Formula	Symmetry	System	Theory	Remark	net spin within the atom's Voronoi cell [electrons]
4H-SiC	P63mc	O-Sc pair (O_i–Sc_Si), 4H polytype, charge +1, spin 1, on the quasi-cubic site of Si, about C1 symmetry, nucleus: C with 3 Si at 1.85 to 1.88 Å and 1 Sc at 2.13 Å, 3.68 Å from the atom with the most spin	r2SCAN on HSE06 geometries	the ground state is unsure	0.432
monoclinic HfO2	P21/c	La-C pair (La_Hf–C_O), charge -2, spin 1/2, on the O site with 4 Hf at a mean 2.20 Å, about C1 symmetry, nucleus: La with 6 O at 2.25 to 2.46 Å and 1 C at 2.37 Å, part of the defect, 2.37 Å from the atom with the most spin	DD-PBE0 on HSE06 geometries	-	0.086